| compound | system | theory | remark | result |
|---|---|---|---|---|
| GeS₂ (amorphous) | reaction S-S + HBr → S-Br + H-S of one molecule with one S-S bond, single 2.05 Å S–S bond, a low-TS choice, attacked S linked to 1 S and 1 Ge, leaving S linked to 1 S and 1 Ge at an angle of 101° to the bond | r2SCAN+rVV10 | a learned potential made the glass; other bonds change too; the highest of 2 saddles | zero-point energy correction to the transition-state energy relative to the free gas and the empty glass 0.00 eV |
| amorphous Al2SiO5 | reaction Al-O + NH3 → Al-NH2 + H-O of one molecule with one Al-O bond, at one 1.8 Å bond picked as typical, with the attacked Al bonded to 4 O, and the leaving O to 1 Si and 2 Al at angles of 92° and 138° to the bond | r2SCAN+rVV10 | a learned potential made the glass; other bonds change too; rough, as the saddle's unstable mode wasn't resolved | zero-point energy correction to the transition-state energy relative to the free gas and the empty glass 0.08 eV |
| TeO₂ (amorphous) | reaction Te-O + NH3 → Te-NH2 + H-O of one molecule with one Te-O bond, for one 2.12 Å Te–O bond selected for low product energy, attacked Te coordinated by 4 O, leaving O by 2 Te, Te–O–Te angle 141° | r2SCAN+rVV10 | a learned potential made the glass; the highest of 2 saddles; rough, as the saddle's unstable mode wasn't resolved | zero-point energy correction to the transition-state energy relative to the free gas and the empty glass 0.14 eV |
| amorphous SiOCN with 11% H (modelled as Si40O40N18C10H14) | reaction Si-O + HCl → Si-Cl + H-O of one molecule with one Si-O bond, at one 1.62 Å bond picked for a low transition state, with the attacked Si bonded to 3 O and 1 N, and the leaving O to 2 Si at an angle of 111° to the bond | r2SCAN+rVV10 | the glass is a bond-switching model; rough, as the saddle's unstable mode wasn't resolved; the attacked bond doesn't fully break | zero-point energy correction to the transition-state energy relative to the free gas and the empty glass 0.13 eV |
| CaMgSi₂O₆ (amorphous) | reaction Ca-O + H2 → Ca-H + H-O of one molecule with one Ca-O bond, one representative bond (d = 2.36 Å), attacked Ca with 6 O neighbours, leaving O with 1 Si, 1 Mg and 1 Ca neighbours at 104° and 129° to the bond | r2SCAN+rVV10 | a learned potential made the glass; the attacked bond doesn't fully break | zero-point energy correction to the transition-state energy relative to the free gas and the empty glass 0.15 eV |
| InGaZnO₄ (amorphous) | reaction Ga-O + NH3 → Ga-NH2 + H-O of one molecule with one Ga-O bond, one reaction site chosen for a low transition state: 2 Å bond, attacked Ga 5-fold coordinated by O, leaving O linked to 2 Ga and 2 In, making angles of 93°, 100° and 121° with the bond | r2SCAN+rVV10 | a learned potential made the glass; other bonds change too; rough, as the saddle's unstable mode wasn't resolved; the attacked bond doesn't fully break | zero-point energy correction to the transition-state energy relative to the free gas and the empty glass 0.07 eV |
| ZnSnO₃ (amorphous) | reaction Zn-O + H2O → Zn-OH + H-O of one molecule with one Zn-O bond, one representative bond of length 1.99 Å between the attacked Zn (bound to 4 O) and the departing O (bound to 4 Zn, at 90°, 109° and 113° to the bond) | r2SCAN+rVV10 | a learned potential made the glass; other bonds change too; rough, as the saddle's unstable mode wasn't resolved; the energy may include a settling of the glass | zero-point energy correction to the transition-state energy relative to the free gas and the empty glass 0.04 eV |
| Ga₂O₃ (amorphous) | reaction Ga-O + H2S → Ga-SH + H-O of one molecule with one Ga-O bond, for cleavage of one 1.91 Å bond selected for a low transition-state energy, where the attacked Ga has 5 O neighbors and the departing O has 3 Ga neighbors, with angles of 120° and 121° to the bond at that O | r2SCAN+rVV10 | a learned potential made the glass; other bonds change too; rough, as the saddle's unstable mode wasn't resolved; the attacked bond doesn't fully break | zero-point energy correction to the transition-state energy relative to the free gas and the empty glass 0.10 eV |
| amorphous Si₄₄O₆₆ cell representing SiOₓ at x = 1.5 | reaction Si-Si + H2 → Si-H + H-Si of one molecule with one Si-Si bond, at one 2.41 Å bond picked as typical, with the attacked Si bonded to 4 Si, and the leaving Si to 2 O and 2 Si at angles of 102°, 110° and 118° to the bond | r2SCAN+rVV10 | the glass is a bond-switching model; other bonds change too | zero-point energy correction to the transition-state energy relative to the free gas and the empty glass 0.09 eV |
| As₂Se₃ (amorphous) | reaction As-Se + HF → As-F + H-Se of one molecule with one As-Se bond, for one 2.43 Å As–Se bond selected for low product energy, attacked As coordinated by 3 Se, leaving Se by 2 As, As–Se–As angle 88° | r2SCAN+rVV10 | a learned potential made the glass; other bonds change too; the highest of 3 saddles | zero-point energy correction to the transition-state energy relative to the free gas and the empty glass -0.05 eV |
| amorphous HfSiO4 | reaction Hf-O + H2S → Hf-SH + H-O of one molecule with one Hf-O bond, at one 2 Å bond picked for a low transition state, with the attacked Hf bonded to 6 O, and the leaving O to 1 Si and 1 Hf at an angle of 164° to the bond | r2SCAN+rVV10 | a learned potential made the glass; other bonds change too; the attacked bond doesn't fully break; a higher saddle may lie on the way | zero-point energy correction to the transition-state energy relative to the free gas and the empty glass 0.01 eV |
| hydroxylated anatase TiO₂(001) (4.7 terminal OH nm⁻²) | reaction O-H* + SiH2Cl2 → O-SiH2Cl* + HCl (first ligand exchange), surface supercell of 1.28 nm² | r2SCAN+rVV10 | other bonds change too; the saddle covers only part of the step | ZPE(TS) − ZPE(separated reactants) 0.03 eV |
| a-SiC:H (42 at.% H, Si₄₀C₄₄H₆₀) | reaction Si-C + CH3OH → Si-OCH3 + H-C of one molecule with one Si-C bond, at one 1.88 Å bond chosen for a low-lying TS, where the attacked Si has 4 C neighbors and the leaving C has 4 Si, at 85°, 119° and 137° to the bond | r2SCAN+rVV10 | the glass is a bond-switching model; other bonds change too; the attacked bond doesn't fully break | zero-point energy correction to the transition-state energy relative to the free gas and the empty glass -0.10 eV; ZPE-corrected minus uncorrected reaction energy (both measured from the free gas and the empty glass) 0.00 eV |
| GeO₂ (amorphous) | reaction Ge-O + HBr → Ge-Br + H-O of one molecule with one Ge-O bond, scission of a representative 1.74 Å bond, with 4 O around the attacked germanium and 2 Ge subtending 127° at the leaving oxygen | r2SCAN+rVV10 | a learned potential made the glass; rough, as the saddle's unstable mode wasn't resolved; the attacked bond doesn't fully break; a higher saddle may lie on the way | zero-point energy correction to the transition-state energy relative to the free gas and the empty glass 0.15 eV |
| GeSe (amorphous) | reaction Ge-Se + H2 → Ge-H + H-Se of one molecule with one Ge-Se bond, attack on Ge bonded to 2 Se and 2 Ge at one representative 2.38 Å bond, leaving Se bonded to 2 Ge, 105° bond angle at that Se | r2SCAN+rVV10 | a learned potential made the glass; other bonds change too; rough, as the saddle's unstable mode wasn't resolved | zero-point energy correction to the transition-state energy relative to the free gas and the empty glass 0.09 eV |
| β-Si3N4(0001) with 6.0 NH2 and 6.0 NH per nm² | etch step (*N)2(*NH)SiCl + HCl(g) → (*N)(*NH)SiCl2 + *NH (HCl breaking the Si-N back bond (to *N)), 1.50 nm² cell | r2SCAN+rVV10 | the saddle covers only part of the step | ΔZPE (separated reactants → TS) 0.12 eV |